First-principles data

Formula; Case; Theory; Remark; Result
monolayer H-terminated Si(110) (one H per top Si atom) after adsorbing 3.2 HCl molecules per nm²; reaction HCl(g) → HCl(surface, split or whole), 1.25 nm² surface cell; r2SCAN+rVV10; "this method missed its lab check on metals; a rebuilt layer, which a real surface needn't reach"; "mean ΔE_rxn from zero up to this coverage -0.64 eV; incremental reaction energy, averaged from 2.4 per nm² up to this coverage -0.49 eV"
initially bare Al(110), after adsorbing 26.7 O per nm²; reaction 1/2 O2(g) → O(surface), 0.90 nm² cell; r2SCAN+rVV10; "this method missed its lab check; a rebuilt layer, which a real surface needn't reach"; "mean ΔE_rxn from zero up to this coverage -5.17 eV; incremental reaction energy, averaged from 17.8 per nm² up to this coverage -5.45 eV"